First-principles data

formula; functional; Ga–F interatomic distance for the bond that reacts in the first reactant [Å]; Ga-F Mayer BO (reacting bond, reactant 1); Hirshfeld charge of Ga in the first reactant [e]; Si–I interatomic distance for the bond undergoing reaction in the second reactant [Å]; Mayer bond order in reactant 2 of the Si–I bond involved in the reaction; Hirshfeld (stockholder) charge of silicon in the second reactant [e]
gas-phase ligand-exchange reaction GaF3 + SiH2I2 → GaF2I + SiH2FI; ωB97X-D3(BJ); 1.73; 1.06; 0.83; 2.41; 1.18; 0.24